## free-standing 2H-MoTe2 monolayer with an adsorbed S atom
HSE results
remark: may be a broken-symmetry spin state; such sites, shapes and spins missed their lab check
net spin moment (charge -1): 1 μB

## Si dangling bond (backed by two Si and one O) with added OH near the interface of La-doped HfO2/SiO2 on Si(001), 0.4 Å into the Si from interface 4, the lower (001) face of Si against SiO2
HSE results
remark: one site in one model
net spin moment (charge state 0): 0.00 μB

## near-interface Ga dangling bond backed by three As, HfO2 on GaAs(110), 0.9 Å into the GaAs from interface 2, the lower (110) face of GaAs against HfO2
HSE results
remark: one site in one model
net spin moment (charge state -1): 0.00 μB
length of the Ga atom's shortest bond, to As (charge state -1): 2.615 Å
intrinsic atomic orbital (IAO) charge of the Ga atom (charge state -1): -0.18 e

## interstitial Mg atom in Si-rich hydrogenated amorphous silicon nitride (a-SiN:H) containing 13 at.% H, charge +1, mean over cells' lowest sites
r²SCAN results
remark: the glass is a bond-switching model; charge or spin leaves the guest in some cells; the guest binds to a flaw of the glass in some cells
net spin moment: 1 μB

## interstitial H near the interface of HfO2 on In-terminated InP(001), 0.1 Å into the amorphous HfO2 from interface 2, the lower cation-terminated (001) face of InP against HfO2, bonded to 1 O at charge +1, bonded to 1 O at charge -1
HSE results
remark: one site in one model; the H stays a proton, with its electrons on the stack's own atoms
net spin moment (charge state 0): 1 μB
length of the H atom's shortest bond, to O (charge state 0): 0.967 Å
intrinsic atomic orbital (IAO) charge of the H atom (charge state 0): 0.38 e
largest Hirshfeld spin of one atom, on In (charge state 0): 0.26 μB

## extra H atom at an interstitial site near the amorphous HfO2/amorphous In3GaZn2O8 interface, 3.0 Å into the amorphous In3GaZn2O8 from interface 1, bonded to 1 O at charge +1, bonded to 1 Hf + 1 Zn at charge -1
HSE results
remark: one site in one model
net spin moment (charge state +1): 0.00 μB
length of the H atom's shortest bond, to O (charge state +1): 1.006 Å
intrinsic atomic orbital (IAO) charge of the H atom (charge state +1): 0.36 e

## Si vacancy defect near the (001) Si/HfO2 interface, 0.3 Å into the Si from interface 1, the upper (001) face of Si against HfO2, at a site bonded to 2 O + 2 Si
HSE results
remark: one site in one model
net spin moment (charge state -3): 1 μB
shortest distance across the vacancy, O-O (charge state -3): 2.66 Å
largest Hirshfeld spin of one atom, on Si (charge state -3): 0.29 μB

## Si dangling bond (backed by two N and one O) with P in place of the Si near the interface of SiO2 on Si3N4, 0.7 Å into the amorphous Si3N4 from interface 2
HSE results
remark: one site in one model
net spin moment (charge state 0): 0.00 μB
length of the P atom's shortest bond, to O (charge state 0): 1.635 Å
intrinsic atomic orbital (IAO) charge of the P atom (charge state 0): 1.11 e

## O2 on P's site in free-standing monolayer phosphorene
HSE results
remark: such sites, shapes and spins missed their lab check
net spin moment (charge +1): 0.0 μB
net spin moment (charge 0): 1 μB
net spin moment (charge -1): 0.0 μB

## additional Zn atom dissolved in a-SiC:H (42% H), charge 0, mean over cells
r²SCAN results
remark: the glass is a bond-switching model
net spin moment (at the start of migration): 0 μB
distance from Zn to its nearest atom (at the start of migration): 1.65 Å
strain energy of the glass (at the start of migration): 3.81 eV

## near-interface N vacancy in Si3N4/Si(001), 0.3 Å into the amorphous Si3N4 from interface 1, at a site bonded to 3 Si
HSE results
remark: one site in one model; the carrier is trapped on other atoms nearby; the defect moves or rebonds away from this site
net spin moment (charge state 0): 1 μB
shortest distance across the vacancy, Si-Si (charge state 0): 2.54 Å
largest Hirshfeld spin of one atom, on Si (charge state 0): 0.41 μB

## Ni_Mo point defect in suspended monolayer 2H-MoS2
HSE results
remark: the spin is unsure; such sites, shapes and spins missed their lab check
net spin moment (charge +1): 1 μB
net spin moment (charge -2): 4 μB

## H added to a Ga vacancy near the interface of amorphous HfO2 on amorphous InGa3Zn2O8, 3.0 Å into the amorphous InGa3Zn2O8 from interface 1
HSE results
remark: one site in one model; the passivant doesn't stay bonded at the defect; the defect moves or rebonds away from this site
net spin moment (charge state +2): 0.00 μB
length of the H atom's shortest bond, to O (charge state +2): 0.996 Å
intrinsic atomic orbital (IAO) charge of the H atom (charge state +2): 0.39 e

## an O vacancy near the interface of monoclinic HfO2(001) on amorphous SiO2, 3.5 Å into the amorphous SiO2 from interface 2, at a site bonded to 2 Si
HSE results
remark: one site in one model
net spin moment (charge state +1): 1 μB
shortest distance across the vacancy, Si-Si (charge state +1): 2.65 Å
largest Hirshfeld spin of one atom, on Si (charge state +1): 0.37 μB

## an O vacancy with 2 N in place of 2 O beside it near the interface of amorphous Al2O3 on amorphous InGaZnO4, 0.2 Å into the amorphous InGaZnO4 from interface 1
HSE results
remark: one site in one model
net spin moment (charge state -1): 1 μB
largest Hirshfeld spin of one atom, on Ga (charge state -1): 0.32 μB

## single Br atom on a freestanding 1H-WS2 monolayer with one S vacancy in the top surface, where it lands from above
RPBE-D3(0) on r²SCAN+rVV10 geometries results
net spin moment: 1 μB

## extra H atom at an interstitial site near the amorphous HfO2/amorphous InGaZnO4 interface, 1.8 Å into the amorphous HfO2 from interface 1, bonded to 1 O at charge +1, bonded to 1 In + 1 Zn at charge -1
HSE results
remark: one site in one model; its depth differs with its charge
net spin moment (charge state -1): 0.00 μB
length of the H atom's shortest bond, to Zn (charge state -1): 1.606 Å
intrinsic atomic orbital (IAO) charge of the H atom (charge state -1): -0.31 e

## interstitial C near the interface of SiO2 with the ±c faces of 4H-SiC, 6.1 Å into the 4H-SiC from interface 2, the C face, (000-1), of 4H-SiC against SiO2, bonded to 1 C + 2 Si at charge +2, bonded to 4 Si at charge -2
HSE results
remark: one site in one model; the defect moves or rebonds away from this site
net spin moment (charge state -2): 0.00 μB
length of the C atom's shortest bond, to Si (charge state -2): 1.801 Å
intrinsic atomic orbital (IAO) charge of the C atom (charge state -2): -1.07 e

## O vacancy with added N near the amorphous Al2O3/amorphous InGa3Zn2O8 interface, 5.2 Å into the amorphous Al2O3 from interface 1
HSE results
remark: one site in one model
net spin moment (charge state 0): 1 μB
length of the N atom's shortest bond, to Al (charge state 0): 1.845 Å
intrinsic atomic orbital (IAO) charge of the N atom (charge state 0): -0.75 e
largest Hirshfeld spin of one atom, on N (charge state 0): 0.76 μB

## Ge on Ga's site in free-standing monolayer GaS
HSE results
remark: such sites, shapes and spins missed their lab check
net spin moment (charge +1): 0.0 μB
distance from the Ge atom to its nearest neighbour, S (charge +1): 2.28 Å
Bader charge of the Ge atom (charge +1): 0.91 e
net spin moment (charge 0): 1 μB
distance from the Ge atom to its nearest neighbour, S (charge 0): 2.33 Å
Bader charge of the Ge atom (charge 0): 0.73 e

## an O vacancy with 2 N in place of 2 O beside it near the interface of amorphous HfO2 on amorphous In2O3, 0.6 Å into the amorphous In2O3 from interface 1
HSE results
remark: one site in one model
net spin moment (charge state +1): 1 μB
largest Hirshfeld spin of one atom, on N (charge state +1): 0.85 μB

## extra H atom at an interstitial site near the amorphous HfO2/amorphous InGaZn4O7 interface, 6.4 Å into the amorphous InGaZn4O7 from interface 2, bonded to 1 O at charge +1, bonded to 1 Ga at charge -1
HSE results
remark: one site in one model
net spin moment (charge state 0): 1 μB
intrinsic atomic orbital (IAO) charge of the H atom (charge state 0): -0.03 e
largest Hirshfeld spin of one atom, on H (charge state 0): 0.41 μB

## a Si dangling bond (backed by two Ge and one O) with added SH near the interface of HfO2/SiO2 on Si0.75Ge0.25(001) strained to Si, 0.4 Å into the Si0.75Ge0.25 from interface 4, the lower (001) face of Si0.75Ge0.25 against SiO2
HSE results
remark: one site in one model
net spin moment (charge state 0): 0.00 μB

## O dangling bond (backed by one Hf) with F in place of the O near the interface of amorphous HfO2 on monolayer WSe2, 1.3 Å into the amorphous HfO2 from interface 1
HSE06+D3(BJ) results
remark: one site in one model
net spin moment (charge state 0): 0.00 μB
length of the F atom's shortest bond, to Hf (charge state 0): 1.914 Å
intrinsic atomic orbital (IAO) charge of the F atom (charge state 0): -0.49 e